Computed values

tetragonal Nb2TiO3 [P4/mmm, no. 123] | r2SCAN | theoretical density: 6.47 g/cm3 | energy relative to competing phases: 20 meV atom⁻¹ | cohesive energy (E_coh): 6.75 eV per atom | DOS(EF): 0.20 per eV per atom
LaPdGeO [P4/nmm] | r2SCAN | theoretical density: 7.32 g/cm3 | energy relative to competing phases: -12 meV atom⁻¹ | cohesive energy (E_coh): 5.67 eV per atom | DOS(EF): 0.28 per eV per atom
trigonal Al2Ga3Sc [P-3m1, no. 164] | r2SCAN | theoretical density: 5.04 g/cm3 | cohesive energy (E_coh): 3.57 eV per atom | DOS(EF): 0.50 per eV per atom
monoclinic ordered Sn0.5Ge0.5As [C2/m, no. 12] | r2SCAN+rVV10 | theoretical density: 5.53 g/cm3 | energy relative to competing phases: 32 meV atom⁻¹ | cohesive energy (E_coh): 3.45 eV per atom
hexagonal In2AgRbO4 [P6_3/mmc, no. 194] | r2SCAN | theoretical density: 6.67 g/cm3 | energy relative to competing phases: 1 meV atom⁻¹ | cohesive energy (E_coh): 3.95 eV per atom
tetragonal Sn2YO3Cl [P4/nmm, no. 129] | r2SCAN+rVV10 | theoretical density: 5.63 g/cm3 | energy relative to competing phases: 53 meV atom⁻¹ | cohesive energy (E_coh): 5.31 eV per atom
hexagonal Pt4YK [P6/mmm, no. 191] | r2SCAN | theoretical density: 10.75 g/cm3 | energy relative to competing phases: 119 meV atom⁻¹ | cohesive energy (E_coh): 5.27 eV per atom | DOS(EF): 0.16 per eV per atom
CaY5Al2 [I4/mmm] | r2SCAN | theoretical density: 4.00 g/cm3 | cohesive energy (E_coh): 3.88 eV per atom | DOS(EF): 0.752 per eV per atom
Hf2Zr2N5H [C2] | PBEsol | theoretical density: 8.90 g/cm3 | energy relative to competing phases: 28 meV atom⁻¹ | DOS(EF): 0.17 per eV per atom
orthorhombic Sn2Se3 [Pnma, no. 62] | r2SCAN+rVV10 | theoretical density: 5.64 g/cm3 | energy relative to competing phases: 32 meV atom⁻¹ | cohesive energy (E_coh): 3.43 eV per atom
α-FeNaO2 [R-3m, no. 166] | r2SCAN+U | theoretical density: 4.33 g/cm3 | energy relative to competing phases: -53 meV atom⁻¹; vs measured: FeNaO2 (phase not stated): density 4.05 g/cm³
hexagonal W4KN6 [P-6m2, no. 187] | r2SCAN | theoretical density: 10.21 g/cm3 | energy relative to competing phases: 51 meV atom⁻¹ | cohesive energy (E_coh): 6.10 eV per atom | DOS(EF): 0.24 per eV per atom
orthorhombic Ag2Y2Ba3O5Te2 [Cmc2_1, no. 36] | r2SCAN | theoretical density: 6.33 g/cm3 | energy relative to competing phases: 25 meV atom⁻¹ | cohesive energy (E_coh): 5.31 eV per atom
orthorhombic SnScBiO6 [Pnc2, no. 30] | r2SCAN+rVV10 | theoretical density: 7.06 g/cm3 | energy relative to competing phases: 27 meV atom⁻¹ | cohesive energy (E_coh): 5.15 eV per atom
monoclinic Ga11AgO12F12 [C2, no. 5] | r2SCAN+rVV10 | theoretical density: 5.61 g/cm3 | energy relative to competing phases: 43 meV atom⁻¹ | cohesive energy (E_coh): 4.54 eV per atom
monoclinic MoBa2O3F4 [Cc, no. 9] | r2SCAN | theoretical density: 5.25 g/cm3 | energy relative to competing phases: -28 meV atom⁻¹ | cohesive energy (E_coh): 5.54 eV per atom
monoclinic Ag2S5 [C2, no. 5] | r2SCAN+rVV10 | theoretical density: 4.26 g/cm3 | energy relative to competing phases: 103 meV atom⁻¹ | cohesive energy (E_coh): 3.08 eV per atom
tetragonal PtTa2C2 [I4/mmm, no. 139] | PBEsol | theoretical density: 16.01 g/cm3 | energy relative to competing phases: 91 meV atom⁻¹ | DOS(EF): 0.33 per eV per atom
rhombohedral ordered Mg0.5Hg0.5Te [R3m, no. 160] | r2SCAN+rVV10 | theoretical density: 5.86 g/cm3 | energy relative to competing phases: 11 meV atom⁻¹ | cohesive energy (E_coh): 2.48 eV per atom
orthorhombic MgTe2O5 [Pbcn, no. 60] | r2SCAN | theoretical density: 5.11 g/cm3 | energy relative to competing phases: 10 meV atom⁻¹ | cohesive energy (E_coh): 4.16 eV per atom
2H-BaMnO3 [P63/mmc] | r2SCAN+U | theoretical density: 5.83 g/cm3 | energy relative to competing phases: -25 meV atom⁻¹; vs measured: BaMnO3 (β, hexagonal, P63/mmc): density 6.11 g/cm³ (X-ray density)
rhombohedral Zr4Sc8Cs3O8N8 [R-3m, no. 166] | r2SCAN+rVV10 | theoretical density: 5.18 g/cm3 | energy relative to competing phases: 34 meV atom⁻¹ | cohesive energy (E_coh): 6.57 eV per atom | DOS(EF): 0.13 per eV per atom
rhombohedral TaMn7La7O24 [R3, no. 146] | HSE06 | theoretical density: 6.70 g/cm3 | energy relative to competing phases: 48 meV atom⁻¹
orthorhombic Mo2Hf2SiO12 [Pbcn, no. 60] | r2SCAN | theoretical density: 4.32 g/cm3 | energy relative to competing phases: 29 meV atom⁻¹ | cohesive energy (E_coh): 6.53 eV per atom